* reaction C2H4* → 2 CH2* on Si-terminated C54-TiSi2(111): harmonic transition-state theory on r2SCAN+rVV10//rev-vdW-DF2 (remark: the same calculation in rev-vdW-DF2 missed its lab check on barriers) log10 of the rate constant of the forward reaction in s⁻¹ at 200 °C -0.4, log10 of the rate constant of the forward reaction in s⁻¹ at 300 °C 2.1, log10 of the rate constant of the forward reaction in s⁻¹ at 400 °C 3.8, log10 kb (s⁻¹ per site, unit coverages) at 300 °C 4.0, log10 of the probability of reaction per surface impingement from the gas at 300 °C -6.6
* methyl-terminated amorphous SiO₂ with residual OH (2.8 Si-CH₃ and 1.4 OH per nm²), a model of SiOCH, reaction [C2H3O2]* + MoO2Cl2 → Cl* + [C2H3O2]MoO2Cl at a full inhibitor layer of acetic acid (bound by AcOH + OH* → C2H3O2* + H2O; 0.7 per nm²), surface cell area 1.45 nm², p = 10 Pa: transition-state theory on rev-vdW-DF2//r2SCAN+rVV10 (remark: not checked against measurements; an unconfirmed saddle; one patch of a glass that a learned potential made; the slab may have a lower form; with estimated vibrations) log10 of the site-normalized net reaction rate in s⁻¹ at 250 °C, with competing channels neglected -8.7, log10 of the site-normalized net reaction rate in s⁻¹ at 400 °C, with competing channels neglected -6.8, log10 of the site-normalized net reaction rate in s⁻¹ at 550 °C, with competing channels neglected -5.5
* dissociation of an isolated RuI₂(CO) molecule into RuI(CO) and I⁻ upon capture of a free electron: r2SCAN-D4//ωB97X-D3(BJ) (remark: not checked against measurements; a ground state's spin is unsure) thermochemical reaction threshold ΔE(0 K) -0.29 eV
* a-Al₂SiO₅, one H2 molecule, at rest in the lowest-energy site of one cell, centered 2.57 Å from the nearest atom of the pristine glass, shortest contact H–O 2.38 Å: r2SCAN+rVV10 (remark: a learned potential made the glass) largest harmonic wavenumber of the guest species with the host immobilized 4360 cm⁻¹, 2nd highest harmonic vibrational wavenumber of the guest in the rigid glass 520 cm⁻¹, harmonic vibrational frequency of the guest's 3rd highest mode with the glass atoms frozen 450 cm⁻¹, 4th highest harmonic frequency of the guest (host atoms fixed) 360 cm⁻¹, 5th highest harmonic frequency of the guest (host atoms fixed) 310 cm⁻¹, 6th highest harmonic frequency of the guest (host atoms fixed) 240 cm⁻¹
* Si, Ge substitutional adjacent to a monovacancy, charge -1, spin 3/2, about C3v symmetry, nucleus: Si with 3 Si at 2.36 to 2.37 Å, with the most spin, mean of 3 alike: DD-PBE0 on HSE06 geometries (remark: the ground state is unsure) Voronoi atomic spin population ρ 0.421 electrons
* a-HfO₂ surface at a coverage of 6.7 F atoms per nm², band of the Hf-F stretch of F bonded to Hf (mixed with the antisymmetric Hf-O stretch of O bonded to three Hf; one mode per cell), A_cell = 1.2 nm²: DFT (PBEsol) (remark: not checked against measurements; one small patch, and a learned potential made the glass; rough, from few k-points) in-plane IR intensity per cell (x + y) 63 km/mol
* (0001)-oriented α-Al₂O₃ with a hydroxylated surface (15.3 bridging OH sites/nm²), band of the antisymmetric Si-H stretch of SiH3 bonded to O (2 modes per cell) at the reacting site after the step O-H* + SiH3(NSi2H6) → O-SiH3* + disilazane, A_cell = 1.4 nm²: DFT (PBEsol) (remark: such values missed their lab check in r2SCAN+rVV10; the product may have lower forms) intensity-weighted average harmonic wavenumber 2102 cm⁻¹
* oxygen interstitial in a-InGaZnO₄, at a site where it rests at charge 0 as a peroxide ion, with O bonded to Ga at 1.99 Å, Zn at 2.06 Å, In at 2.30 Å, and O bonded to Zn at 1.99 Å, Zn at 2.20 Å, Fermi level at the conduction band minimum, against ½O2: hybrid DFT (HSE06) (remark: a learned potential made the glass; not checked against measurements, and a related check on crystals missed; one site in one model) formation energy at charge 0 1.11 eV, formation energy at charge -2 -1.51 eV
* CO adsorbate on OH/NH-terminated β-Si₃N₄(0001) (6.0 OH nm⁻², 6.0 NH nm⁻²), not dissociated, surface concentration 0.67E14 cm-2: r2SCAN+rVV10 (remark: not checked against measurements; the surface is metastable, as it has a lower form) E_slab+ads − E_slab − E_ads,free -0.19 eV
* reaction Ru(acac)3(g) → Ru(s) + 27/4 C(s) + 3 CO2(g) + 21/4 CH4(g), acac: acetylacetonate: RPBE//rev-vdW-DF2 (remark: this method missed its lab check, putting depositions too far uphill) reaction energy without zero-point or thermal corrections -5.27 eV, ΔG_rxn (200 °C, each gas at 1 bar) -10.27 eV, ΔG_rxn (300 °C, each gas at 1 bar) -11.20 eV, ΔG_rxn (400 °C, each gas at 1 bar) -12.12 eV
* SiClOC(CH₃)(CHC(CH₃)(O)) on the Co/Si-terminated CoSi(100) surface: rev-vdW-DF2 shortest adsorbate-to-substrate O–Si bond distance 1.79 Å, shortest adsorbate-to-substrate C–Co bond distance 2.05 Å, shortest adsorbate-to-substrate Si–Co bond distance 2.21 Å, shortest Si-Si bond length at the adsorbate/surface interface 2.36 Å, shortest adsorbate-to-substrate Cl–Co bond distance 2.49 Å, max. C-C bond length (adsorbate) 1.51 Å
* amorphous TiO₂ surface bearing 4.1 OH groups per nm², pyridine adsorbed, slab cell with a surface area of 1.46 nm²: transition-state theory on optB88-vdW//r2SCAN+rVV10 (remark: not checked against measurements; one patch of a glass that a learned potential made) Arrhenius E_des for intact molecular desorption at 250 °C 1.26 eV, log10 of the rate constant for non-dissociative desorption in s⁻¹ at 150 °C 2.0, log10 of the rate constant for non-dissociative desorption in s⁻¹ at 250 °C 4.9, log10 of the rate constant for non-dissociative desorption in s⁻¹ at 350 °C 6.9, log10 of the rate constant for non-dissociative desorption in s⁻¹ at 450 °C 8.2
* gaseous GeCl(OMe)⁺, doublet, cation of: chloro(methoxo)germanium: ωB97X-D3(BJ) E_ZPE 1.171 eV, smallest harmonic wavenumber 55 cm⁻¹, highest harmonic frequency 3204 cm⁻¹
* clean (111) surface of copper in comparison with amorphous HfO₂ bearing 6.7 OH per square nanometer, initial uptake of dichlorobis(cyclopentadienyl)hafnium after the inhibitor acetylacetone (enol) (100 Pa; a layer with a one-molecule gap in each cell wherever it stays), 10 Pa precursor partial pressure: transition-state theory on rev-vdW-DF2//r2SCAN+rVV10 (no better than guessing on published processes) (remark: this method missed its lab check on sticking probabilities; first steps on ideal surfaces, not a film's selectivity; one patch of a glass that a learned potential made; the limits are for a further step that takes 1 s or no time; this approach missed its lab check on selectivity; uptake on Cu(111) is rough; uptake on HfO2 may be too low) lower estimate of log10 of the relative uptake rate, Cu(111) vs. HfO₂, at T = 150 °C 2.2, lower estimate of log10 of the relative uptake rate, Cu(111) vs. HfO₂, at T = 250 °C 0.1, upper limit of the log10 uptake-rate ratio Cu(111)/HfO₂ at 150 °C 16.1, upper limit of the log10 uptake-rate ratio Cu(111)/HfO₂ at 250 °C 15.4
* gaseous GeO, name: germanium monoxide: binary-encounter-Bethe (BEB) theory on Hartree-Fock orbitals with an ωB97M-V threshold (remark: not checked against measurements) ⟨σ_ion v⟩ for Maxwellian electrons at kT_e = 2 eV 1e-16 m³/s, ⟨σ_ion v⟩ for Maxwellian electrons at kT_e = 3 eV 9.6e-16 m³/s, ⟨σ_ion v⟩ for Maxwellian electrons at kT_e = 5 eV 6.6e-15 m³/s, ⟨σ_ion v⟩ for Maxwellian electrons at kT_e = 10 eV 3.4e-14 m³/s
* third transition state in the aqueous cleavage of the Si-As bond of Si(OH)3-AsH2 (a cluster model of arsenic-doped silicon) by OH⁻, 3 further explicit waters, etchant at 1 mol/L, associative path; at this point: H transfer: ωB97M-V/SMD//B3LYP-D4 IAO-derived charge of the silicon center 1.91 e, IAO charge q(As) of the leaving atom -0.41 e
* gas-phase dissociative ionization e⁻ + AcOnBu → CH3C(O)OCH2⁺ + nPr + 2 e⁻, parent molecule: butyl acetate: ωB97M-V//ωB97X-D3(BJ) thermochemical reaction threshold ΔE(0 K) 10.89 eV
* rock salt ZnO with Cd on 33.3% of the cation sites, stress-free, one quasi-random Zn32Cd16O48 cell: DFT (PBEsol) (remark: not checked against measurements) a lattice parameter 4.430 Å
* gaseous SeH(SH), name: hydrido(sulfanyl)selenium: binary-encounter-Bethe (BEB) theory on Hartree-Fock orbitals with an ωB97M-V threshold (remark: not checked against measurements) maximum total electron-impact ionization cross section 8.65 Å², electron ionization (EI) cross-section peak energy 60 eV
* the aqueous cleavage of the Si-O bond of Si(OH)F2-OSiH3 (a cluster model of SiO2) by F⁻, 3 further explicit waters, etchant at 1 mol/L, associative path: r2SCAN-D4/SMD//B3LYP-D4 (remark: this method missed its lab check; no saddle was found, so a constrained structure stands in for it) Gibbs free energy change at 25 °C from the separated reactants to transition state 1 (Si-F bond-forming step) 20.5 kJ mol⁻¹
* TS for gas-phase activation of NH₃ by CuCl via oxidative addition to form CuH(NH₂)Cl, reaction in the triplet state: ωB97X-D3(BJ) magnitude of the imaginary wavenumber 1640 cm⁻¹, Hirshfeld partial charge summed over the first reactant's atoms 0.04 e, excess of spin-up over spin-down electrons on the first reactant's atoms 1.16
* CH₃C(CH₂)OH on Rh(111): optB88-vdW//rev-vdW-DF2 (remark: the same calculation in rev-vdW-DF2 missed its lab check) chemisorption or physisorption energy (negative if bound) -1.34 eV, formation energy relative to CH₄(g), H₂O(g) and H₂(g) 1.97 eV
* reaction Al(CH3CH(CH2)CH3)3Cl* → Al(CH3CH(CH2)CH3)2Cl* + CH3CH(CH2)CH3* on Al-terminated γ-TiAl(110): harmonic transition-state theory on rev-vdW-DF2 (remark: this method missed its lab check on barriers; only an estimate, as no saddle converged) log10 of the rate constant of the forward reaction in s⁻¹ at 200 °C 9.1, log10 of the rate constant of the forward reaction in s⁻¹ at 300 °C 9.8, log10 of the rate constant of the forward reaction in s⁻¹ at 400 °C 10.3, log10 kb (s⁻¹ per site, unit coverages) at 300 °C 6.6
* diffusion of the Si self-interstitial in bulk CoSi2: DFT (PBEsol) (remark: the same calculation in r2SCAN missed its lab check; the defect's lowest form includes an antisite, and might come apart) energy barrier for migration 2.79 eV
* NH₄⁺-assisted Si–O cleavage by aqueous HF₂⁻ in the SiF₃-OSi(OH)₃ model of SiO₂, 3 extra explicit H2O, [preassociated etchant] = 1 M, associative mechanism: LC-ωPBE-D3(BJ)/SMD//B3LYP-D4 (remark: this method missed its lab check) largest free energy barrier at 25 °C measured from the reactants or any preceding minimum 23.8 kJ mol⁻¹, base-10 logarithm of the per-bond Eyring rate in s⁻¹ at 25 °C and a pre-associated etchant concentration of 1 mol L⁻¹ 8.6
* native copper oxide modeled as Cu₂O(100) with 5.6 bridging OH nm⁻², reaction SiMe3(NMe2) → SiMe3* + NMe2* (with further changes of bonds; SiMe3(NMe2) = (dimethylamino)trimethylsilane), slab cell with a surface area of 1.43 nm²: rev-vdW-DF2//r2SCAN+rVV10 (remark: not checked against measurements; other bonds change too) reaction energy with the products still adsorbed, referenced to the separated reactants -1.16 eV
* LaPdAs (P6₃/mmc, #194), geometry optimized at the r²SCAN level: LAK (remark: its Fermi surface is small, so slight doping could change this greatly) Fermi velocity averaged over the Fermi surface 3.45 ×10⁵ m/s
* amorphous InGaZnO_x (In/Ga/Zn molar ratio 3/1/2), O atom (bonded to 1 Ga and 2 Zn at 1.84 to 2.02 Å), defect-free, melt-quenched sample 3: LAK on r2SCAN geometries (remark: such values missed their lab check; a learned potential made the glass) ¹⁷O NMR quadrupolar coupling parameter C_Q -4.29 MHz
* pair of neutral Se and Mo atoms in vacuum, lowest-energy spin-unrestricted solution found: scalar-relativistic r2SCAN ⟨S²⟩(R = 0.3 Å) 1.00, ⟨S²⟩(R = 0.35 Å) 0.00, ⟨S²⟩(R = 0.4 Å) 0.00, ⟨S²⟩(R = 0.45 Å) 2.01, ⟨S²⟩(R = 0.5 Å) 2.00, ⟨S²⟩(R = 0.6 Å) 0.00
* SiH₄(a) → SiH₃(a) + H(a) on Si-terminated t-MoSi₂(112) predosed to a coverage of 12.1 O atoms/nm², lateral cell area: 1.24 nm²: harmonic transition-state theory on RPBE//rev-vdW-DF2 (remark: the layer has a lower arrangement that the search missed; the barrier may be too high, as the path starts above the reactants' lowest state; the surface itself rearranges; the layer rearranges into a higher form than its reference, and a lower one may exist; may include a further rebuilding of the surface) log10 of the unblocked reaction probability per gas-surface encounter at 300 °C (no blocking by the layer) -12.5
* the reaction CNH* → CN* + H* on Al-terminated θ-CuAl2(001): optB88-vdW//rev-vdW-DF2 (remark: not checked against measurements; the surface itself rearranges) reaction energy for separately adsorbed reactants and products 0.02 eV
* AlCl adsorbed on W(110): rev-vdW-DF2 shortest adsorbate-to-substrate Al–W bond distance 2.63 Å, intramolecular Al–Cl bond length of the adsorbed species 2.11 Å